Li2In [Cmcm] by r2SCAN => formation energy -0.36 eV per atom
CaPtSi [Pnma] by r2SCAN+rVV10 => formation energy -1.00 eV per atom
Sr2RuH6 [Fm-3m] by r2SCAN => formation energy -0.70 eV per atom
CrCuB [Cmcm] by r2SCAN => formation energy -0.15 eV per atom